Ag2Al2TeS3 [C2] by derived from HSE06, and from the study of self-trapping (r2SCAN, with the carrier's self-interaction removed), with any spin-orbit correction -> calculated energy gap, corrected for any spin-orbit coupling, minus the depth of the self-trapped hole (STH) state measured from the VBM 2.16 eV
Fe3B2 [P4/mbm] by r2SCAN meta-GGA -> magnetic moment per atom 1.44 μ_B/atom
IrTe2 [P-3m1] by r2SCAN+D4 -> bulk modulus K 61 GPa [experiment: bulk modulus 126 GPa]
Bi3Ge6MoO18 [P3] by r2SCAN meta-GGA -> ρ 5.89 g/cm³, energy relative to competing phases 113 meV atom⁻¹, cohesive energy 4.72 eV atom⁻¹
Ba2CuCd [P6_3/mmc] by vdW-DF-cx -> magnetic moment per atom 0.00 μ_B/atom
Ti2CoSi2 [C2/m] by r2SCAN meta-GGA -> shear elastic modulus 100 GPa, modulus of elasticity 249 GPa
(100)-oriented CuV5O12 surface [C2/m], on: cation by r2SCAN+U -> cation-site H2O adsorption energy -0.65 eV, cation-site NH3 adsorption energy -0.89 eV, cation-site adsorption energy of H2O relative to that of NH3 0.24 eV
AgMgGaTe3 [Cc] by r2SCAN meta-GGA -> electronic dielectric permittivity εel (r2SCAN meta-GGA) 7.71
Hf4ZrN4 [I4/m] by r2SCAN meta-GGA -> mean atomic volume 13.0 Å³ per atom
(001)-oriented HfZr4N5 surface [I4/m] by learned potential, on a structure that it relaxed and DFT didn't -> MLIP adsorption energy of H (MLIP-relaxed structure, no DFT relaxation) -0.33 eV, ML-potential ΔE_ads(N2) on the ML-relaxed, not DFT-relaxed, structure -0.31 eV, MLIP-predicted ΔE_H* − ΔE_N2* on a structure relaxed with the MLIP only -0.03 eV
YSc2Mg2 [I4/mmm], (101) surface by GGA-PBEsol -> surface energy γ 1.09 J m⁻²
(010)-oriented Ca7Ge3O2 surface [Cmmm] by r2SCAN meta-GGA (remark: on (010), N next to Ca, H to Ca and Ge) -> dissociation barrier of adsorbed NH3 (r2SCAN) 1.06 eV, DFT-r2SCAN reaction barrier for NH3 dissociation starting from the free molecule and clean surface 0.27 eV, r2SCAN transition-state energy for NH3 dissociation 0.269 eV
(311)-oriented Er3Pd8Sb4 surface [Fm-3m] by r2SCAN meta-GGA -> surface energy γ 1.19 J m⁻²
WRu7 [Fm-3m] by r2SCAN meta-GGA -> bulk modulus K 332 GPa
Ca6Pd5 [Immm] by r2SCAN-L -> heat of formation -0.62 eV atom⁻¹
silicon monoselenide [Pnma] by HSE06 hybrid DFT -> calculated minimum direct energy gap 0.74 eV, calculated Eg (with SOC) 0.40 eV